Simulation summary

Task: estimate the DFT (r2SCAN) result for extra O atom at an interstitial site near the amorphous HfO2/amorphous InGa3Zn2O8 interface (5.9 Å into the amorphous InGa3Zn2O8 from interface 1, bonded to 1 Ga + 1 O + 1 Zn at charge 0, bonded to 3 Ga at charge -2) (remark: one site in one model; a metastable level in HSE06; the glass itself may hold the carrier; includes a wider rearrangement of the stack; the defect moves or rebonds away from this site; not converged with the cell's size; its depth differs with its charge; the same calculation in HSE06 missed its lab check).
Answer: (-1/-2) charge transition level above the a-InGa3Zn2O8 VBM 0.54 eV

Q: What does hybrid DFT (HSE06) give for an O vacancy with added N near the interface of amorphous Al2O3 on amorphous InGa3Zn2O8 (5.2 Å into the amorphous Al2O3 from interface 1) (remark: one site in one model; the defect moves or rebonds away from this site; includes a wider rearrangement of the stack; this method missed its lab check)?
A: The (+5/+3) charge transition level above the a-InGa3Zn2O8 VBM is 1.60 eV.